- NH<sub>2</sub>/H-terminated AlN(10-10) (one NH<sub>2</sub> on each surface Al, one H on each surface N), band of the rock of NH2 bonded to Hf (mixed with the antisymmetric Hf-N stretch of NH2 bonded to Hf; the higher in wavenumber of 2 such; one mode per cell) at the reacting site before the step N-H* + N-Hf(NH2)3* → (N)2Hf(NH2)2* + NH3 (earlier: HfCl4 binds at N-H and loses Cl as HCl, then NH3 replaces the grafted group's Cl with NH2, releasing HCl (three times)), 0.9 nm² cell: rev-vdW-DF2 harmonic wavenumber 601 cm-1
- a bilayer of ZrSSe (Se-Zr-S from the bottom) on ZrSe2 in AbC BcA stacking, sites lettered from the bottom, anions in capitals, strained to a common lattice: optB86b-vdW (remark: not checked against measurements; sensitive to the choice of valence shells) energy relative to AbC AbC stacking 36.78 meV per unit cell, interlayer spacing between the facing atomic planes 3.167 Å
- gas-phase ligand exchange Rh(EtCp)(cod) + Al(CH3)3 → Rh(CH3)(cod) + Al(EtCp)(CH3)2, cod: 1,5-cyclooctadiene: transition-state theory with Eckart tunneling on r²SCAN-D4//ωB97X-D3(BJ) (remark: not checked against measurements) log10 of the rate constant in cm³ molecule⁻¹ s⁻¹ (100 °C, high-pressure limit) -29.2, log10 of the rate constant in cm³ molecule⁻¹ s⁻¹ (200 °C, high-pressure limit) -24.7, log10 of the rate constant in cm³ molecule⁻¹ s⁻¹ (300 °C, high-pressure limit) -22.5, log10 of the rate constant in cm³ molecule⁻¹ s⁻¹ (400 °C, high-pressure limit) -21.4
- ruthenium oxide (RuO<sub>2</sub>) (space group P4<sub>2</sub>/mnm), helium interstitial migration: r2SCAN meta-GGA (remark: not checked against measurements; run without spin, though r2SCAN would give the crystal moments) migration barrier for diffusion along [001] (without zero-point energy) 0.08 eV, migration barrier for diffusion along [001] (with zero-point energy) 0.07 eV
- α-cristobalite SiO2(101) with 4.9 single silanols per nm², reaction O-Sb(OEt)2* + H → O-Sb(OEt)(OCHMe)* + H2 (hydrogen abstraction by a radical; following O-H* + Sb(OEt)3 → O-Sb(OEt)2* + EtOH; the grafted Sb is bonded to one O of the surface), 1.63 nm² cell: ωB97M-V//r²SCAN+rVV10 (remark: not checked against measurements) adsorption energy before reaction (negative if bound) 0.14 eV, reaction energy (from the separated reactants to the separated products) -0.29 eV, reaction energy (from the separated reactants to the adsorbed products, before desorption) -0.35 eV, desorption energy of the gaseous product 0.06 eV
- zircon (ZrSiO<sub>4</sub>), fluorine on the oxygen site neighboring lanthanum on the zirconium site, charge +1, spin 1/2, about C1 symmetry, nucleus: O with 1 Si at 1.60 Å, 1 Zr at 2.14 Å and 1 La at 2.45 Å, 2.43 Å from the atom with the most spin: DD-PBE0 on HSE06 geometries (remark: the defect's images may have set the spin's place) isotropic ¹⁷O hyperfine coupling a -4.84 MHz, axial ¹⁷O hyperfine coupling b (A∥ = a + 2b) -14.1 MHz, quadrupole coupling eQVzz/h of ¹⁷O 3.40 MHz, net spin on the atom (in its Voronoi cell) 0.077 electrons
- magnesium monoxide (MgO), fluorine on the oxygen site neighboring nitrogen on the oxygen site, charge +1, spin 1/2, about C2 symmetry, nucleus: Mg with 5 O at 2.05 to 2.11 Å and 1 N at 2.17 Å, 2.17 Å from the atom with the most spin, mean of 2 alike: r²SCAN on HSE06 geometries (remark: the isotropic part lacks core polarization) isotropic ²⁵Mg hyperfine coupling a -3.51 MHz, axial ²⁵Mg hyperfine coupling b (A∥ = a + 2b) -1.77 MHz
- 4H-SiC (space group P63mc), P on Si's site next to Sc on Si's site, 4H polytype, charge +1, spin 1/2, on the quasi-cubic site of Si and the quasi-cubic site of Si, about C1 symmetry, nucleus: C with 4 Si at 1.88 to 1.90 Å, 2.8 Å from the atom with the most spin: HSE06 hybrid DFT principal ¹³C hyperfine value (smallest in size) 2.62 MHz, principal ¹³C hyperfine value (middle in size) 2.76 MHz, principal ¹³C hyperfine value (largest in size) 28.5 MHz, core-polarization part of the isotropic ¹³C hyperfine coupling -9.48 MHz
- (010)-oriented β-Ga<sub>2</sub>O<sub>3</sub> with a hydroxylated surface (terminal OH: 5.8 × 10¹⁴ cm⁻², bridging OH: 5.8 × 10¹⁴ cm⁻²), surface O atom (bonded to H and Ga, and to Ga of the adsorbate; 0.3 Å below the adsorbate-free surface's top heavy atom) beside the adsorbed product of the step O-GaEt2* + N2O → O-GaEt(OEt)* + N2 (earlier: GaEt3 binds at O-H and loses Et as C2H6), coverage 0.73 per nm²: r²SCAN on r²SCAN+rVV10 geometries (remark: the product may have lower forms) Bader charge of O (ground state) -1.30 e, Bader charge of O (with the core hole, counting its charge) -0.85 e
- monoclinic hafnium dioxide, tungsten on the hafnium site neighboring an oxygen vacancy defect, charge 0, spin 1, on the O site with 4 Hf at a mean 2.20 Å, about C1 symmetry, nucleus: Hf with 7 O at 2.04 to 2.25 Å, 3.4 Å from the atom with the most spin: DD-PBE0 on HSE06 geometries (remark: hardly checked against measurements for such a metal; the isotropic part lacks core polarization) isotropic ¹⁷⁷Hf hyperfine coupling a 11.7 MHz, axial ¹⁷⁷Hf hyperfine coupling b (A∥ = a + 2b) 0.32 MHz
- CF<sub>2</sub> on the Cu(100) surface with a c(2×2) layer of Cl adatoms at fourfold hollow sites, 0.5 ML, coverage 0.99 per nm², intact: rev-vdW-DF2 (remark: a bond of the surface opens) shortest bond from adsorbate C to surface Cu 2.02 Å
- reconstructed a-Al<sub>2</sub>O<sub>3</sub> surface with OH, recoil ejection of OH from the surface, kick along the outward normal to the group OH as a whole, which has 1 O-Al bond to the surface and whose O lies 0.41 Å below the highest atom, 1.11 nm² cell at 0 K: r2SCAN meta-GGA (remark: a learned potential made the glass) length of its O-Al bond to the surface (before the kick) 1.74 Å, O-H bond length within the group (before the kick) 0.97 Å, total Bader charge of the group (before the kick) -0.79 e, Bader charge of the kicked O (before the kick) -1.44 e, mean Bader charge of the Al bonded to it (before the kick) 2.47 e
- amorphous InGaZnO4 of low density (4.75 g/cm³), O atom (neighbours In at 2.05 Å (which has 4 O), In at 2.10 Å (5 O), In at 2.14 Å (3 O); 2.82 Å from the defect) at an O vacancy holding one H (charge 0; as H on metal; the missing O was bonded to 2 In and 1 Ga; nearest metals Ga at 1.8 Å, In at 2.3 Å, Zn at 2.9 Å, In at 3.0 Å and Ga at 3.1 Å): r2SCAN meta-GGA (remark: not checked against measurements; a learned potential made the glass; this form is never the stable one in HSE06) isotropic ¹⁷O hyperfine coupling -110 MHz, principal ¹⁷O hyperfine value (smallest in size) -96.0 MHz, principal ¹⁷O hyperfine value (middle in size) -97.0 MHz, principal ¹⁷O hyperfine value (largest in size) -137 MHz
- initially bare Rh(111), after adsorbing 16.1 S per nm², 0.75 nm² cell: r²SCAN+rVV10 (remark: a rebuilt layer, which a real surface needn't reach; r2SCAN+rVV10's magnetism here may be an artefact) mean Bader charge (added S bonded to 4 Rh) -0.37 e, mean S-Rh bond length (added S bonded to 4 Rh) 2.340 Å
- third transition state in the aqueous cleavage of the Si-N bond of Si(OSiH3)(NH2)2-NHSiH3 (a cluster model of silicon oxynitride) by H3PO4 with H3O⁺, 3 further explicit waters, etchant at 1 mol/L, its parts already together, associative path; at this point: H transfer: B3LYP-D4/C-PCM Si-N distance (bond to the leaving group) 1.770 Å, magnitude of the imaginary frequency 760 cm-1
- zinc monoselenide (ZnSe), fluorine on the selenium site, charge +1, F relaxed off the site, no free-carrier scattering, 1e20 defects/cm³: r²SCAN + T-matrix and Boltzmann transport (remark: this method missed its lab check on dopants that give free carriers; the defect's scattering is probably a little low; rough, as a distortion around the defect is nearly unstable) lattice thermal conductivity at 300 K (with only the defect's force-constant change) 8.68 W/(m K)
- the reaction Al(C2H5)3* → Al(C2H5)2* + C2H5* on Al-terminated γ-TiAl(110) precovered with 8.8 CH3 per nm², 1.37 nm² cell: harmonic transition-state theory on RPBE//rev-vdW-DF2 (remark: the layer has a lower arrangement that the search missed; the surface itself rearranges; the search may have missed a lower arrangement of the layer; may include a further rebuilding of the surface; the layer is metastable; may be too fast, as any rise to the separated fragments isn't counted) log10 of the reaction probability per collision from the gas (300 °C, if the layer doesn't block it) -40.3
- dizinc stannate (Zn<sub>2</sub>SnO<sub>4</sub>) (space group P4<sub>1</sub>22), fluorine on the oxygen site, on the 8d site with 3 Zn + 1 Sn neighbours at a mean 2.04 Å: r2SCAN meta-GGA Bader charge of the F atom (defect charge +1) -0.80 e
- iridium (100) surface, bare before adsorption, with 3.4 × 10¹⁴ Cl atoms/cm² adsorbed, 1.18 nm² cell: RPBE//r²SCAN+rVV10 (remark: r2SCAN+rVV10 missed its lab check on level shifts) work function 5.22 eV, change in work function from the unmodified surface -0.18 eV
- InAs(001)-β2(2×4), clean, reaction PH3(g) → PH2* + H* (dissociative adsorption) at the two atoms of one dimer (bare As and bare As), the dimer is a top one, 2.96 nm² cell: transition-state theory on rev-vdW-DF2//r²SCAN+rVV10 (remark: r2SCAN+rVV10 missed its lab check on barriers) log10 of the rate of crossing the barrier in s⁻¹ (from the gas at 1 Torr, per free site, 400 °C) -3.3, log10 of the rate of crossing the barrier in s⁻¹ (from the gas at 1 Torr, per free site, 550 °C) -2.0, log10 of the rate of crossing the barrier in s⁻¹ (from the gas at 1 Torr, per free site, 700 °C) -1.1, log10 of the rate constant of crossing the barrier in s⁻¹ (from the adsorbed state, 400 °C) 3.0, log10 of the rate constant of crossing the barrier in s⁻¹ (from the adsorbed state, 550 °C) 4.8, log10 of the rate constant of crossing the barrier in s⁻¹ (from the adsorbed state, 700 °C) 6.0
- short-circuited Mo(110)/Hf<sub>0.5</sub>Zr<sub>0.5</sub>O<sub>2</sub>(001)/Mo(110) capacitor with a polar Pca2_1 film, 10 cation planes thick, ordered alloy, bcc Mo strained to fit the film, abrupt single-domain model, polarization counted from cubic fluorite: TASK on r²SCAN+rVV10 geometries (remark: not checked against measurements) out-of-plane electric field in the film (negative if it opposes the polarization) -0.5 MV/cm
- zb-GaN:Mg,W with Mg on 37.5% and W on 12.5% of cation sites, stress-free, one quasi-random Ga24Mg18W6N48 cell: r²SCAN+rVV10 effective coordination number of N 3.6, mean bond length of N 1.965 Å
- Ge (space group Fd-3m), cleavage through a sheet of Sn on Ge sites in the (111) plane, 1.79 Sn per nm² or 1 per 4 primitive cells of the plane, neutral cell, cut between atomic planes 2.46 Å apart: r2SCAN meta-GGA traction (at a rigid opening of 0.25 Å) 12.7 GPa, traction (at a rigid opening of 0.45 Å) 15.9 GPa, traction (at a rigid opening of 0.6 Å) 16.3 GPa, traction (at a rigid opening of 0.65 Å) 16.3 GPa, traction (at a rigid opening of 0.9 Å) 15.0 GPa, traction (at a rigid opening of 1.4 Å) 10.2 GPa
- rhombohedral perovskite lanthanum aluminum oxide, titanium on the aluminum site, net spin 0 μB at charge +1 and 1 μB at charge 0: HISS + one-dimensional multiphonon theory with HSE06 coupling (remark: from an extrapolated curve; other routes probably dominate; depends on where the coupling is taken; such values missed their lab check badly, and real capture can be far faster) direct multiphonon capture cross-section at 300 K (electron capture at charge +1) 1.5e-17 cm²
- CNH<sub>2</sub>/RuAl(110) with mixed Al/Ru termination: rev-vdW-DF2 shortest bond from adsorbate C to surface Ru 1.97 Å, shortest bond from adsorbate C to surface Al 2.53 Å, C-N bond length within the adsorbate 1.34 Å, N-H bond length within the adsorbate 1.02 Å
- β-Si<sub>3</sub>N<sub>4</sub>(0001) with NH<sub>2</sub> and NH coverages of 6.0 and 6.0 nm⁻², band of the C-C stretch of CH2 bonded to C and Ru (mixed with the umbrella of CH3 bonded to C; scissor of CH2 bonded to C and Ru; the higher in wavenumber of 2 such; one mode per cell) at the reacting site after the step Ru(dmbd)(CO)3 → Ru(dmbd)(CO)2* + CO (dmbd = 2,3-dimethylbutadiene), 1.5 nm² cell: DFT (PBEsol) (remark: such values missed their lab check in r2SCAN+rVV10; the product may have lower forms) harmonic wavenumber 1297 cm-1
- Ru(10-11) with one Ru atom 4.4 Å below the surface replaced by In: rev-vdW-DF2 height of In above the clean surface's top atoms -4.33 Å, displacement of In from the lattice site 0.04 Å, distance from In to the nearest Ru 2.72 Å, Bader charge of In 0.52 e, largest displacement of a host atom 0.15 Å
- a free-standing (-111) film of 6 cation layers cut from monoclinic (P21/c) Hf0.5Zr0.5O2, Hf and Zr in alternate planes, bare, doped with 1 N for O and 1 F for O per 44 Å² cell, dopants in the outermost cation layer: LDA on r²SCAN+rVV10 geometries (remark: the same calculation in r2SCAN+rVV10 missed its lab check) segregation energy from the film's middle (negative if favorable) -0.652 eV per N
- amorphous ternary oxide containing indium and zinc in a mole ratio of 5 to 1, O atom (bonded to 4 In; 3.60 Å from the defect) at an O vacancy with one H 2.8 Å away (charge -1; as H on metal; the missing O was bonded to 3 In; the metals nearest to the vacant site are In at 1.5 Å, In at 1.9 Å, In at 2.3 Å, In at 2.8 Å and In at 3.4 Å): r2SCAN meta-GGA (remark: not checked against measurements; a learned potential made the glass; metals trap two of the electrons, and in HSE06 such forms are almost never as stable as charge +1; without the cell's charged background, about 0.2 eV higher per unit of positive charge; with the core hole its sign may differ) initial-state O 1s binding-energy shift (relative to its element's mean in the defect-free film) -0.21 eV, initial-state O 1s binding-energy shift (relative to the same atom without the defect) -0.10 eV
- monoclinic zirconium oxide, magnesium on the zirconium site neighboring nitrogen on the oxygen site, charge +2, spin 1/2, on the O site with 3 Zr at a mean 2.09 Å, about C1 symmetry, nucleus: Zr with 7 O at 2.09 to 2.28 Å, 3.31 Å from the atom with the most spin: HSE06 hybrid DFT (remark: the isotropic part lacks core polarization) axial ⁹¹Zr hyperfine coupling b (A∥ = a + 2b) -2.80 MHz
- F occupying the oxygen site in amorphous 4:2:3 In-Ga-Zn oxide, at an O site originally bonded to In at 2.07 Å, In at 2.10 Å, In at 2.17 Å: r2SCAN meta-GGA (remark: a learned potential made the glass; not checked against measurements; one site in one model) Fermi level, counted upwards from the conduction band minimum, at which the ion takes two electrons and parts into a neutral O vacancy and a distant ion (charge +1) 0.85 eV
- amorphous ternary oxide containing indium and gallium in a mole ratio of 1 to 2, O atom (bonded to 2 In and 2 Ga; 2.76 Å from the defect) at an O vacancy (charge 0; the missing O was bonded to 3 Ga; nearest metals Ga at 1.6 Å, Ga at 2.0 Å, Ga at 2.1 Å, In at 3.3 Å and Ga at 3.4 Å): r2SCAN meta-GGA (remark: such values missed their lab check; a learned potential made the glass; includes a lasting rearrangement of the glass) quadrupole coupling C_Q of ¹⁷O 2.00 MHz, field-gradient asymmetry η 0.80